{"formula": "F/Si(100)-(2×1) (1 ML, one F per dimer atom)", "case": "O atom (bonded to Mo, and to Si of the surface) of intact adsorbed MoO2Cl2, coverage 0.85 per nm²", "xc": "HSE06 ΔSCF on r2SCAN+rVV10 geometries", "remark": "its lab check passed, but had no case like this; a bond of the surface opens; less sure, as electrons probably drifted into a level that the hole pulls down", "O 1s binding energy (referenced to the vacuum level of the adsorbate-free surface, calibrated to one measured line) [eV]": 536.85}
{"formula": "HfO₂(-111) (monoclinic, hydroxylated, 2.3 terminal OH nm⁻² + 2.3 bridging OH nm⁻²)", "case": "surface O atom (bonded to H and Hf, and to Si of the adsorbate; donating an H bond to Cl; 0.1 Å above the adsorbate-free surface's top heavy atom) beside reacted SiCl4 (split into Cl3Si (on Hf and O) and Cl (on Hf)), coverage 0.76 per nm²", "xc": "HSE06 ΔSCF on r2SCAN+rVV10 geometries", "remark": "its lab check passed, but had no case like this; other products may be lower", "O 1s binding energy (referenced to the vacuum level of the adsorbate-free surface, calibrated to one measured line) [eV]": 537.84, "O 1s binding energy shift relative to the substrate peak [eV]": 2.64}
{"formula": "bare C54-TiSi2(001)", "case": "O atom (bonded to H and C, and to Ti of the surface) of intact adsorbed hexafluoroacetylacetone (enol), coverage 0.64 per nm²", "xc": "RPBE ΔSCF on r2SCAN+rVV10 geometries", "remark": "its lab check passed, but had no case like this; the thin slab distorts; the surface is metastable, as it has a lower form", "binding energy Eb of the oxygen 1s level with respect to the Fermi energy after calibration to one experimental line [eV]": 534.07}
{"formula": "a-Al₂O₃ (7.2 F/nm²)", "case": "surface O atom (bonded to Al, and to Si of the adsorbate; level with the adsorbate-free surface's top heavy atom) beside intact adsorbed SiF4, coverage 0.90 per nm²", "xc": "PBEsol ΔSCF on r2SCAN+rVV10 geometries", "remark": "its lab check passed, but had no case like this; one small patch, and a learned potential made the glass; the surface is metastable, as it has a lower form; at best metastable, as a reacted form is lower; a bond of the surface opens", "O 1s binding energy (referenced to the vacuum level of the adsorbate-free surface, calibrated to one measured line) [eV]": 538.46, "O 1s binding energy shift relative to the substrate peak [eV]": 0.72}
{"formula": "clean CoSi₂(111) with the surface stacking sequence Si/Co/Si", "case": "O atom (bonded to H, and to Si and Co of the surface) of intact adsorbed OH, coverage 0.91 per nm²", "xc": "RPBE ΔSCF on r2SCAN+rVV10 geometries", "remark": "its lab check passed, but had no case like this", "binding energy Eb of the oxygen 1s level with respect to the Fermi energy after calibration to one experimental line [eV]": 531.95}
{"formula": "hydroxyl-terminated wurtzite ZnO(0001) with bridging OH at a surface density of 5.6 nm⁻²", "case": "surface O atom (bonded to H and 2 Zn; accepting an H bond from O; 0.2 Å above the adsorbate-free surface's top heavy atom; one of 2 alike) beside reacted InMe3 (split into C2H6In (on O) and CH3 (on Zn)), coverage 0.92 per nm²", "xc": "PBEsol ΔSCF on r2SCAN+rVV10 geometries", "remark": "its lab check passed, but had no case like this; the slab has an unscreened polarization field; the slab's own field lowers the top's lines by roughly 0.2 eV against the substrate's; other products may be lower", "O 1s binding energy (referenced to the vacuum level of the adsorbate-free surface, calibrated to one measured line) [eV]": 534.63, "O 1s binding energy shift relative to the substrate peak [eV]": 1.11}
{"formula": "monoclinic HfO₂(010) sandwiched between TiN(001) electrodes", "case": "O atom (bonded to 2 Hf at 1.95 to 1.97 Å with an angle of 108°; 2.7 Å from the defect's centre; 4.3 Å into the monoclinic HfO2(010) from the electrode's outer plane) at interstitial O (2.1 Å into the monoclinic HfO2(010) from the electrode's outer plane) in a stack", "xc": "PBEsol ΔSCF on r2SCAN geometries", "remark": "atoms' shifts narrowly missed their lab check; one small model of the interface; the stack has a lower, rebuilt form; includes a wider rearrangement of the stack; atoms move off their sites; the oxide's binding energies are probably too high", "binding energy of the oxygen 1s core level from the Fermi energy, calibrated using one experimental line [eV]": 530.18}
{"formula": "clean amorphous InGaZnO₄", "case": "surface O atom (bonded to Zn and In, and to Si of the adsorbate; 0.9 Å below the adsorbate-free surface's top heavy atom) beside intact adsorbed SiH3(NiPr2), coverage 0.86 per nm²", "xc": "HSE06 ΔSCF on r2SCAN+rVV10 geometries", "remark": "its lab check passed, but had no case like this; one small patch, and a learned potential made the glass; partly dissociated, with a bond stretched by over 18%; at best metastable, as a reacted form is lower; a bond of the surface opens", "O 1s binding energy (referenced to the vacuum level of the adsorbate-free surface, calibrated to one measured line) [eV]": 537.14, "O 1s binding energy shift relative to the substrate peak [eV]": 1.09}
{"formula": "α-cristobalite SiO2(101) with 4.9 single silanols per nm²", "case": "O atom (in Cl3HHfLaO2; bonded to H and La; accepting an H bond from O) of the adsorbed product of the step La-O-H* + HfCl4 → La-O-HfCl3* + HCl (earlier: LaCp3 binds at O-H and loses Cp as CpH, then H2O replaces the grafted group's Cp with OH, releasing CpH (twice)), coverage 0.61 per nm²", "xc": "r2SCAN ΔSCF on r2SCAN+rVV10 geometries", "remark": "its lab check passed, but had no case like this; the product may have lower forms", "O 1s binding energy (referenced to the vacuum level of the adsorbate-free surface, calibrated to one measured line) [eV]": 536.38, "O 1s binding energy shift relative to the substrate peak [eV]": -1.60, "O 1s BE shift from the substrate line (initial-state part only) [eV]": -1.47, "screening component of the substrate-referenced oxygen 1s binding-energy shift [eV]": -0.13}
{"formula": "O-terminated TiN(111) (1 ML of O on the sites of the next N layer, with H on one third of the O atoms)", "case": "O atom (bonded to O, and to Ti of the surface; one of 2 alike) of intact adsorbed O2, coverage 1.08 per nm²", "xc": "PBEsol ΔSCF on r2SCAN+rVV10 geometries", "remark": "its lab check passed, but had no case like this; an idealized termination; at best metastable, as a reacted form is lower; a bond of the surface opens", "binding energy Eb of the oxygen 1s level with respect to the Fermi energy after calibration to one experimental line [eV]": 531.47}
{"formula": "pristine W(110)", "case": "O atom (in OH; bonded to H, and to 3 W of the surface; one of 2 alike) of reacted H2O2 (split into 2 × OH (on W)), coverage 0.88 per nm²", "xc": "PBEsol ΔSCF on r2SCAN+rVV10 geometries", "remark": "its lab check passed, but had no case like this; other products may be lower", "binding energy Eb of the oxygen 1s level with respect to the Fermi energy after calibration to one experimental line [eV]": 532.84}
{"formula": "clean (010) face of orthorhombic NiSi (Pnma, shortest axis b)", "case": "O atom (bonded to C) of intact adsorbed CO2, coverage 0.89 per nm²", "xc": "RPBE ΔSCF on r2SCAN+rVV10 geometries", "remark": "its lab check passed, but had no case like this; the thin slab distorts; the surface is metastable, as it has a lower form", "binding energy Eb of the oxygen 1s level with respect to the Fermi energy after calibration to one experimental line [eV]": 530.58}